Calculated properties

aqueous-phase [Ru(C3H6NO3)(H2O)4]2+, octahedral, doublet, ligand bound by 1 amine N and 1 carboxyl O, protonated at alcohol O; ligand, in any protonation state: L-serinate by B3LYP-D4/C-PCM with 12 explicit outer waters => mean bond length from Ru to the ligand's carboxyl O 1.992 Å, mean bond length from Ru to the ligand's amine N 2.080 Å, mean bond length from Ru to water 2.077 Å, number of hydrogen bonds donated to the outer waters 9, number of hydrogen bonds accepted from the outer waters 4
aqueous-phase [Ru(C2F3O2)(H2O)5]2+, octahedral, doublet, ligand bound by 1 carboxyl O; ligand, in any protonation state: trifluoroacetate by B3LYP-D4/C-PCM with 12 explicit outer waters => mean bond length from Ru to the ligand's carboxyl O 2.045 Å, mean bond length from Ru to water 2.057 Å, number of hydrogen bonds donated to the outer waters 9, number of hydrogen bonds accepted from the outer waters 2
Ru(C2H4NO2)(OH)(H2O)3⁺ (aq), octahedral, doublet, ligand bound by 1 amine N and 1 carboxyl O; ligand, in any protonation state: glycinate by B3LYP-D4/C-PCM with 12 explicit outer waters => mean bond length from Ru to the ligand's carboxyl O 2.024 Å, mean bond length from Ru to the ligand's amine N 2.078 Å, mean bond length from Ru to hydroxide 1.961 Å, mean bond length from Ru to water 2.119 Å, number of hydrogen bonds donated to the outer waters 7, number of hydrogen bonds accepted from the outer waters 4
aqueous [Ru(C4H5NO4)(H2O)3]⁺, octahedral, doublet, ligand bound by 1 amine N and 2 carboxyl O; ligand, in any protonation state: L-aspartate by B3LYP-D4/C-PCM with 12 explicit outer waters => mean bond length from Ru to the ligand's carboxyl O 2.015 Å, mean bond length from Ru to the ligand's amine N 2.066 Å, mean bond length from Ru to water 2.096 Å, number of hydrogen bonds donated to the outer waters 7, number of hydrogen bonds accepted from the outer waters 5